Simulation summary

We ran RPBE//rev-vdW-DF2 on the surface reaction CHCNH_ads → CHCN_ads + H_ads on CoSi2(110), Co/Si termination and found that its transition-state energy relative to the adsorbed reactant is 1.11 eV. We ran HISS + one-dimensional multiphonon theory with HSE06 coupling on the Si–vacancy complex (Si_Al–V_N) in wurtzite AlN (P63mc, no. 186) (net spin 1 μB at charge +1 and 0 μB at charge 0) (remark: other routes probably dominate; depends on where the coupling is taken; such values missed their lab check badly, and real capture can be far faster) and found that its σ_n(T = 300 K) for direct multiphonon capture of an electron at a defect of charge +1 is 1.4e-20 cm². When Pd on C's site in C (Fd-3m) (charge -1, spin 3/2, about Td symmetry, nucleus: C with 4 C at 1.54 to 1.56 Å, 2.96 Å from the atom with the most spin, mean of 12 alike) is calculated with r2SCAN on HSE06 geometries, the spin density integrated over the atom's Voronoi cell is 0.019 electrons. When the B–La complex (B_Si–La_Hf) in hafnon (HfSiO4) (charge 0, Cs symmetry, local vibrational mode: the 3rd highest of 3, in a phonon gap) is calculated with HSE06 at r2SCAN's lattice (remark: its lab check passed, but had no case like this), the ω_harm is 843 1/cm. We ran r2SCAN meta-GGA on an O atom (bonded to 4 Zn; 2.59 Å from the defect) at an O vacancy holding one H (charge -1; as H on metal; the missing O was bonded to 1 In, 1 Ga and 2 Zn; nearest metals Zn at 1.9 Å, Zn at 2.0 Å, Ga at 2.0 Å, In at 2.2 Å and Zn at 2.8 Å) in amorphous 1:3:6 indium-gallium-zinc oxide (remark: not checked against measurements; a learned potential made the glass; it may ionize in a larger cell; metals trap two of the electrons, and in HSE06 such forms are almost never as stable as charge +1; without the cell's charged background, about 0.2 eV higher per unit of positive charge; with the core hole its sign may differ) and found that its ΔE_B(O 1s, initial state) with respect to the pristine-film O average is -0.03 eV and its O 1s binding energy shift in the initial-state approximation, relative to the same atom without the defect is -0.30 eV. When the removal of one surface atom as GeH4(g) on initially bare Si0.5Ge0.5(100)-p(2×2) with buckled dimers after adsorption of 8.2 H per nm² (1.23 nm² cell) is calculated with RPBE//r2SCAN+rVV10 (remark: not checked against measurements; a rebuilt layer, which a real surface needn't reach; an upper bound; its electronic state is in doubt; one random arrangement of the alloy), the energy cost of removal at the easiest site found, with any ligands abstracted from the surface is 3.35 eV. We ran rev-vdW-DF2 on the band of the symmetric Ru-O stretch of O bonded to three Ru (the lower in wavenumber of 2 such; one mode per cell) at the reacting site after the step RuO4 → RuO3* + O* on uncovered (0001) face of ruthenium (1.0 nm² cell) (remark: such values missed their lab check in r2SCAN+rVV10; the product may have lower forms) and found that its harmonic vibrational wavenumber ν̃ is 514 1/cm. When the reaction Ir(MeCp)(chd)* → Ir(chd)* + (MeCp)* on Ir(211) precovered with 1.6 (MeCp) per nm² (1.82 nm² cell, chd: 1,3-cyclohexadiene) is calculated with optB88-vdW//rev-vdW-DF2 (remark: the same calculation in rev-vdW-DF2 missed its lab check on clean surfaces' barriers; an adsorbate's ring lies on the surface, and has nearly left its metal), the transition-state energy relative to the adsorbed reactant is 0.31 eV. We ran LAK on r2SCAN geometries on an O atom (neighbours Zn at 2.04 Å (which has 5 O), In at 2.11 Å (6 O), In at 2.18 Å (3 O), In at 2.23 Å (6 O); 3.4 Å from the defect) at an O vacancy (charge 0; the missing O was bonded to 2 In and 2 Zn; nearest metals In at 1.4 Å, Zn at 1.7 Å, In at 2.6 Å, Zn at 2.7 Å and Zn at 3.0 Å) in amorphous In-Zn oxide (In:Zn = 1:1) (remark: such values missed their lab check; a learned potential made the glass; it may ionize in a larger cell) and found that its ¹⁷O quadrupolar coupling constant C_Q is 1.91 MHz and its quadrupolar asymmetry parameter η_Q is 0.33. We ran DD-PBE0 on r2SCAN geometries on an extra Co atom in organosilicate glass (SiCOH) with one methyl group to three Si (charge +2, Fermi level at mid-gap, mean over cells' lowest sites) (remark: not checked against measurements; the glass is a bond-switching model) and found that its solution energy with a gas-phase Co atom as reference is -1.06 eV. We ran ωB97M-V//ωB97X-D3(BJ) on the gas-phase protolysis Sc(Me-amd)3 + H2O2 → Sc(Me-amd)2(OOH) + HMe-amd (HMe-amd: N,N'-dimethylacetamidine, Me-amd: N,N'-dimethylacetamidinate) and found that its quantum tunnelling correction factor at 100 °C from the Eckart model for the highest transition state is 1, its quantum tunnelling correction factor at 200 °C from the Eckart model for the highest transition state is 1, its quantum tunnelling correction factor at 300 °C from the Eckart model for the highest transition state is 1 and its quantum tunnelling correction factor at 400 °C from the Eckart model for the highest transition state is 1. We ran LDA on r2SCAN+rVV10 geometries on (111)-oriented polar orthorhombic HfO2 (space group Pca2_1) between short-circuited (0001)-oriented ruthenium electrodes (6 cation planes thick, hcp Ru strained to fit the film, abrupt single-domain model, polarization counted from cubic fluorite, with 1/2 O removed for each outermost cation at its top interface, polarized away from the top interface) (remark: not checked against measurements; includes any change in the interface's reconstruction) and found that its energy relative to the stoichiometric interface (O2 reference at 0 K, uncorrected) is 4.14 eV per O removed.